Task: estimate the PBEsol+D3 result for Ag2BGaS4 (space group I-4, No. 82).
Answer: orientationally averaged effective hole mass (harmonic average) 0.749 m₀

Task: estimate the BEEF-vdW result for Ag2BeS4Si (space group I-42m, No. 121).
Answer: orientationally averaged effective hole mass (harmonic average) 1.242 m₀, shear modulus (VRH average) 25.34 GPa, E_Hill 67.07 GPa, elastic stiffness coefficient c11 80.12 GPa, elastic stiffness coefficient c12 54.29 GPa and elastic stiffness coefficient c13 49.02 GPa

Q: What does r2SCAN meta-GGA give for CaMgMoO6Sr (space group F-43m, No. 216) (remark: doubtful)?
A: The orientationally averaged effective hole mass (harmonic average) is 1.338 m₀.

Task: estimate the DFT (PBEsol) result for Cs2K2Mg4Sb3As (space group I4mm).
Answer: orientationally averaged effective hole mass (harmonic average) 0.498 m₀, shear modulus (VRH average) 12.36 GPa, E_Hill 30.80 GPa, maximum phonon frequency at Γ (simulation cell) 280.9 cm⁻¹, E_mix (ref. CsKMg2Sb2 and CsKMg2As2, both P4mm) 9.329 meV/atom and Voigt-Reuss-Hill Poisson ratio ν_VRH 0.246

Task: estimate the DFT-LDA result for AlBGa4N6 (space group R3, No. 146).
Answer: orientationally averaged effective hole mass (harmonic average) 0.656 m₀

Task: estimate the r2SCAN meta-GGA result for Mg2SeTe (space group P4/mmm).
Answer: orientationally averaged effective hole mass (harmonic average) 0.379 m₀ and relative energy vs. the P3m1 polymorph 76.22 meV/atom

Task: estimate the r2SCAN meta-GGA result for PbS2Zn (space group R-3m, No. 166).
Answer: orientationally averaged effective hole mass (harmonic average) 0.341 m₀

Task: estimate the r2SCAN meta-GGA result for Al4PAs2Sb (space group I-4).
Answer: orientationally averaged effective hole mass (harmonic average) 0.283 m₀

Task: estimate the TASK result for BeMg2P2 (space group P3m1, No. 156) (remark: doubtful).
Answer: orientationally averaged effective hole mass (harmonic average) 0.489 m₀

Q: What does TASK give for HgMgSe4Zn2 (space group P-4m2, No. 115)?
A: The orientationally averaged effective hole mass (harmonic average) is 0.425 m₀.

Task: estimate the DFT-LDA result for Cd2Cl2P (space group C2/m, No. 12) (remark: doubtful).
Answer: orientationally averaged effective hole mass (harmonic average) 1.004 m₀

Q: What does HISS give for Ag2CaS4Si (space group I222, No. 23)?
A: The orientationally averaged effective hole mass (harmonic average) is 0.385 m₀, the shear modulus (VRH average) is 13.10 GPa, the E_Hill is 36.03 GPa, the maximum phonon frequency at Γ (simulation cell) is 535.1 cm⁻¹, the Voigt-Reuss-Hill Poisson ratio ν_VRH is 0.375 and the longitudinal sound speed in the polycrystalline material is 4.040 km/s.

Q: What does MS0 give for Al2CuLiS4 (space group I-4, No. 82) (remark: doubtful)?
A: The orientationally averaged effective hole mass (harmonic average) is 4.093 m₀.

Q: What does LAK give for CsZnP (space group P-6m2)?
A: The orientationally averaged effective hole mass (harmonic average) is 0.285 m₀.

Task: estimate the DFT (PBEsol) result for BiCdCl6Cs (space group P312, No. 149) (remark: doubtful).
Answer: orientationally averaged effective hole mass (harmonic average) 9.233 m₀

Q: What does MGGAC give for Al2Ge2O7 (space group C2/m, No. 12) (remark: doubtful)?
A: The orientationally averaged effective hole mass (harmonic average) is 1.800 m₀.